{"compound": "m-hafnium dioxide", "system": "(Nb_{Hf}–Oᵢ) defect complex, charge -2, spin 1/2, about C1 symmetry, nucleus: O with 3 Hf at 2.14 to 2.21 Å and 1 Nb at 2.32 Å, 2.32 Å from the atom with the most spin", "method": "HSE", "isotropic hyperfine interaction with the oxygen-17 nucleus [MHz]": -0.80, "axial component of the ¹⁷O hyperfine tensor, (A∥ − A_iso)/2 [MHz]": -2.16, "e²qQ/h for ¹⁷O [MHz]": -0.79, "asymmetry of the EFG tensor": 0.36, "site spin magnetisation (Voronoi-cell integration) [electrons]": 0.023, "atomic p spin population ρ_p (PAW sphere) [electrons]": 0.004}